Computed values

In2GaSe2S2 (P3m1), at 4 GPa
functional: rSCAN
density of states within about 0.2 eV of the Fermi level: 0.458 states/eV per atom

Sr4Te3Se (Pm-3m)
functional: SevenNet-0 (machine-learned potential)
bulk modulus: 34 GPa

HfCrCN (P3m1), on the lattice of HfMoCN
functional: DFT-PBEsol
remark: doubtful
density of states within about 0.2 eV of the Fermi level: 0.486 states/eV per atom
mean Fermi velocity: 2.815 10⁵ m/s

MgPbF6 (P4/mmm), at 4.5 GPa
functional: DFT-r2SCAN
lattice constant a: 4.099 Å
lattice constant c: 7.926 Å
density: 4.309 g/cm³
mean distance to the nearest neighbour: 2.011 Å
shortest distance from Pb to its first shell of neighbours: 2.000 Å
longest distance from Pb to its first shell of neighbours: 2.049 Å

Ga2AlAs3 (Imm2), +0.8% uniaxial strain along [010]
functional: GLLB-SC
mean electron mass: 0.06 electron masses

MgSiNSb (P3m1), -2% uniaxial strain along [0001]
functional: RPBE
energy relative to the unstrained cell: 2.618 meV/atom
uniaxial stress, positive in tension: -2.047 GPa

PbSiGe<sub>2</sub> (P-4m2)
functional: DFT-r2SCAN
density of states within about 0.2 eV of the Fermi level: 0.056 states/eV per atom
shear modulus (Hill average): 35.50 GPa
Young's modulus (Hill average): 88.55 GPa
elastic constant C11: 113.6 GPa
elastic constant C12: 22.80 GPa
elastic constant C13: 39.58 GPa

Ge4SSe2Te (Pm), -3% uniaxial strain along [010], other dimensions held
functional: rev-vdW-DF2
mean distance to the nearest neighbour: 2.548 Å
shortest distance from Se to its first shell of neighbours: 2.579 Å
longest distance from Se to its first shell of neighbours: 2.613 Å

Hf<sub>4</sub>ZnSn (C2/m), biaxially strained by +3% in the (001) plane, cell otherwise fixed
functional: revPBE
calculated band gap: 0.00 eV

Co<sub>3</sub>InO<sub>6</sub> (R3)
functional: PET-OMat-S (machine-learned potential)
elastic constant C44: 113.0 GPa
Poisson's ratio (Hill average): 0.280
longitudinal speed of sound in a polycrystal: 6.950 km/s
transverse speed of sound in a polycrystal: 3.842 km/s
elastic Debye temperature: 597.8 K

Sn2Ge3SiN8 (Cm), +2.4% uniaxial strain along [001], other dimensions held
functional: DFT-PBEsol
hole mass (harmonic mean over directions): 0.821 m_e
energy relative to the unstrained cell: 7.679 meV/atom
uniaxial stress, positive in tension: 9.567 GPa

ordered Ba0.5Sr0.5HfO3 (P4/mmm, tetragonal), +1.5% (001) biaxial strain, out-of-plane dimension fixed
functional: DFT-PBEsol
mean distance to the nearest neighbour: 2.242 Å
shortest distance from Ba to its first shell of neighbours: 2.958 Å
longest distance from Ba to its first shell of neighbours: 2.967 Å